Simulation summary

Compound & Symmetry & Case & Functional & Remark & Result \\
\hline
LiIn2SbTe2 & I-4m2 & +0.75% biaxial strain in the (110) plane & PBEsol & - & calculated energy band gap 0.34 eV \\
Ba$_{2}$SeH$_{2}$ & P-3m1, trigonal & - & r²SCAN & - & effective mass of electrons 0.66 m₀ \\
CaMoSe₄ & No. 88 & - & PET-OMAD-S (machine-learned potential) & - & volume 26.3 Å³/atom \\
ordered Sn$_{0.75}$Ge$_{0.25}$O$_{2}$ & Cmmm, orthorhombic & - & r²SCAN & without LO-TO splitting & highest Γ-point phonon frequency 788 cm^-1 \\
InGa$_{5}$P$_{6}$ & P3m1, trigonal & - & PBEsol & - & directionally averaged hole effective mass (harmonic mean) 0.304 m₀; VRH shear modulus G 47.20 GPa; Hill-averaged Young's modulus 118.4 GPa; single-crystal elastic constant C11 147.8 GPa; single-crystal elastic constant C12 51.34 GPa \\
Cs$_{2}$Te$_{5}$ & C2/m, monoclinic & - & r²SCAN & - & volumetric mass density 4.907 g/cc; avg. NN distance r$_{NN}$ 3.139 Å; cell parameter a 12.30 Å; unit-cell parameter b 9.583 Å; c 5.851 Å; cell angle beta (conventional cell) 117.5 deg \\
CuNiP & P4/nmm, tetragonal & - & PBEsol & - & compression modulus 169 GPa \\
Ta$_{3}$Zr$_{3}$CN$_{2}$ & P3m1, trigonal & in the unit cell of Ta$_{3}$Nb$_{3}$CN$_{2}$ & r²SCAN & - & avg. NN distance r$_{NN}$ 2.174 Å; average distance from the Zr site to its 3 nearest neighbors 2.226 Å \\
beta-gold monoselenide & C2/m, monoclinic & +0.5% uniaxial deformation along [001] & r2SCAN+D3(BJ)-ATM+SOC & - & elastic strain energy 0.049 meV/atom; uniaxial stress (+ tensile, − compressive) 0.127 GPa \\
Mg$_{2}$CdTeSe$_{2}$ & P2$_{1}$, monoclinic & - & r²SCAN & - & formation energy per atom -1.11 eV atom⁻¹ \\
Gd$_{2}$Si$_{2}$O$_{7}$ (gadolinium disilicate) & C2/m, monoclinic & ε$_{biax}$ = -0.75% in the (100) plane & HSE06 & - & magnetic moment per atom 1.27 μB per atom \\
Al$_{2}$CO (aluminium monoxycarbide) & P-4m2, tetragonal & - & PBEsol & - & formation energy per atom -1.25 eV atom⁻¹ \\